DFT results

When As_O in wurtzite ZnO (charge 0, spin 1/2, about Cs symmetry, nucleus: O with 4 Zn at 1.96 to 1.98 Å, 3.3 Å from the atom with the most spin, mean of 2 alike) is calculated with r²SCAN on HSE06 geometries (remark: in a test radical the isotropic part was over 25% off the all-electron value), the isotropic ¹⁷O hyperfine coupling a is -11.1 MHz and the axial ¹⁷O hyperfine coupling b (A∥ = a + 2b) is -4.81 MHz.
We ran r²SCAN on an O atom (bonded to 3 Ga; 3.74 Å from the defect) at an O vacancy holding two H (charge 0; as two H on metals; the missing O was bonded to 1 In, 1 Ga and 2 Zn; nearest metals Ga at 1.9 Å, Zn at 2.2 Å, In at 2.4 Å, Zn at 2.5 Å and Ga at 3.5 Å) in InGaZnO4 quenched into the amorphous state at 3 K ps⁻¹ (remark: such values missed their lab check; a learned potential made the glass) and found that its quadrupole coupling C_Q of ¹⁷O is 4.07 MHz and its field-gradient asymmetry η is 0.56.
When the dissociation of SFCl into SF and Cl in the gas phase is calculated with r²SCAN-D4//ωB97X-D3(BJ) (remark: not checked against measurements), the bond dissociation energy at 0 K is 2.86 eV.
We ran scalar-relativistic r²SCAN on an isolated pair of neutral Ti and Kr atoms (lowest electronic state found) and found that its highest occupied orbital energy (2 Å apart) is -2.53 eV, its highest occupied orbital energy (2.2 Å apart) is -2.52 eV, its highest occupied orbital energy (2.4 Å apart) is -2.56 eV, its highest occupied orbital energy (2.6 Å apart) is -2.60 eV, its highest occupied orbital energy (2.8 Å apart) is -2.65 eV and its highest occupied orbital energy (3 Å apart) is -2.69 eV.
We ran PBE0-D3(BJ)/SMD//B3LYP-D4 on HF-mediated Si–N bond scission in the SiBN model cluster Si(NH2)3-NHBH2 in water (with 3 extra explicit water molecules and 1 M etchant, via an associative route) (remark: this method missed its lab check) and found that its Gibbs energy of the reactant complex relative to the separated reactants (25 °C) is -2.8 kJ/mol, its Gibbs energy of the first transition state relative to the separated reactants (Si-F forms, 25 °C) is 10.1 kJ/mol, its Gibbs energy of the first intermediate relative to the separated reactants (adduct, 25 °C) is -45.8 kJ/mol, its Gibbs energy of the second transition state relative to the separated reactants (Si-O forms and 2 H transfers, 25 °C) is 22.8 kJ/mol, its Gibbs energy of the second intermediate relative to the separated reactants (adduct, 25 °C) is -54.1 kJ/mol and its Gibbs energy of the third transition state relative to the separated reactants (Si-N breaks and 2 H transfers, 25 °C) is 36.8 kJ/mol.
When the gas-phase ligand exchange SiHCl3 + AlCl3 → SiCl4 + AlHCl2 is calculated with ωB97X-D3(BJ), the Si-H distance (reacting bond in the first reactant) is 1.47 Å, the Si-H Mayer bond order (reacting bond in the first reactant) is 0.94, the Hirshfeld charge on the Si in the first reactant is 0.35 e, the Al-Cl distance (reacting bond in the second reactant) is 2.07 Å, the Al-Cl Mayer bond order (reacting bond in the second reactant) is 1.27 and the Hirshfeld charge on the Al in the second reactant is 0.54 e.
When gaseous Ga(acac)2 (name: bis(acetylacetonato)gallium) is calculated with ωB97M-V without VV10//ωB97X-D3(BJ) (remark: not checked against measurements), the mean static electronic polarizability is 25.1 Å³.
When a Zn atom (bonded to 4 O; 3.95 Å from the defect) at interstitial H (charge -1; as H on metal; nearest metals In at 1.8 Å, In at 2.0 Å, In at 2.9 Å, Zn at 3.0 Å and Zn at 3.0 Å) in amorphous In-Ga-Zn oxide (In:Ga:Zn = 1:1:2) is calculated with r²SCAN (remark: not checked against measurements; a learned potential made the glass; usually not the lowest form at this charge; includes a lasting rearrangement of the glass; without the cell's charged background, about 0.2 eV higher per unit of positive charge; with the core hole its sign may differ), the initial-state Zn 1s binding-energy shift (relative to its element's mean in the defect-free film) is -0.15 eV and the initial-state Zn 1s binding-energy shift (relative to the same atom without the defect) is -0.18 eV.